Simulation summary

When a Ti–Mg defect pair (Ti(Hf)–Mg(Hf)) in ferroelectric orthorhombic hafnium oxide (most stable geometry for each charge state) is calculated with DD-r²SCAN (remark: not checked against measurements), the defect relaxation volume in charge state -2 at EF = E_VBM is -1.2 Å^3, the charge-state -2 relaxation volume, Fermi level pinned to the conduction band edge is -4.8 Å^3, the strain derivative of the defect formation energy, dE_f/dε, for biaxial tension in the (001) plane, q = -2, EF at the VBM is 58 meV/% and the ∂E_form/∂ε for [100] uniaxial loading with free lateral relaxation, tensile strain positive, charge -2, Fermi energy at the VBM is 39 meV/%.
We ran r²SCAN on a Ni–Se defect pair (Ni(i)–Se(Si)) in silicon (most stable geometry for each charge state) and found that its Ω_rel at q = 0 is 6.9 Å^3, its min. slope of formation energy vs. (001) biaxial tensile strain across orientational variants of the defect, charge 0 is -86 meV/%, its (dE_f/dε_∥)_max over orientations, (001) biaxial strain, tension positive, q = 0 is 14 meV/%, its strain sensitivity of the defect formation energy under [110] uniaxial tensile stress, signed minimum over orientations (q = 0) is -45 meV/% and its rate of change of the formation energy with uniaxial-stress tensile strain along [110], q = 0, highest value over orientations is 10 meV/%.
When an Y–La defect pair (Y(Hf)–La(Hf)) in zircon-type hafnium silicate (most stable geometry for each charge state) is calculated with HSE (remark: not checked against measurements), the defect relaxation volume in charge state -1 at EF = E_VBM is 26.6 Å^3 and the charge-state -1 relaxation volume, Fermi level pinned to the conduction band edge is 22.6 Å^3.
When an O–Ga defect pair (O(C)–Ga(Si)) in 4H-silicon carbide (most stable geometry for each charge state) is calculated with HSE (remark: not checked against measurements), the defect relaxation volume in charge state +1 at EF = E_VBM is 2.4 Å^3, the charge-state +1 relaxation volume, Fermi level pinned to the conduction band edge is 2.7 Å^3, the strain derivative of the defect formation energy, dE_f/dε, for biaxial tension in the (001) plane, q = +1, EF at the VBM is -88 meV/% and the ∂E_form/∂ε for [100] uniaxial loading with free lateral relaxation, tensile strain positive, charge +1, Fermi energy at the VBM is -35 meV/%.